We ran r2SCAN, initial state alone on AgHgSI in P212121 (element: S) and found that its mean initial-state S 2p3/2 core-level binding energy is 161.18 eV and its range of initial-state S 2p3/2 binding energies across sites is 0.00 eV.
We ran r2SCAN, initial state alone on Cu₂CdSiS₄ in No. 121 (element: S) and found that its mean initial-state S 2p3/2 core-level binding energy is 161.57 eV and its range of initial-state S 2p3/2 binding energies across sites is 0.00 eV.